First-principles data

β-Si3N4(0001) with 6.0 NH2 and 6.0 NH per nm², band of the antisymmetric N-H stretch of weakly hydrogen-bonded NH2 bonded to Si (one mode per cell) at the reacting site after the step N-H* + RuCp2 → N-Ru(C5H5)* + CpH, 1.5 nm² cell by rev-vdW-DF2 (remark: the product may have lower forms) => average bond length for the stretching mode 1.019 angstrom